Crystal	System	Method	Remark	Log10 of the rate constant of crossing the barrier in s⁻¹ (from the adsorbed state, 100 °C)	Log10 of the rate constant of crossing the barrier in s⁻¹ (from the adsorbed state, 200 °C)	Log10 of the rate constant of crossing the barrier in s⁻¹ (from the adsorbed state, 300 °C)	Log10 of the rate constant of crossing the barrier in s⁻¹ (from the adsorbed state, 400 °C)
alpha-cristobalite SiO2 (101) surface, single silanol coverage 4.9 /nm²	reaction O-Ru(C5H5)* + O3 → O-Ru(C5H5O3)* (oxidant's insertion; following O-H* + RuCp2 → O-Ru(C5H5)* + CpH; the grafted Ru is bonded to one O and one OH of the surface), cell cross-section 1.63 nm² parallel to the surface	transition-state theory on rev-vdW-DF2//r2SCAN+rVV10	not checked against measurements; a barrierless path may exist; a spin crossing wasn't calculated; its electronic state is in doubt; one determinant describes ozone poorly; the surface has already gained unpaired spins	1.9	4.3	5.9	7.0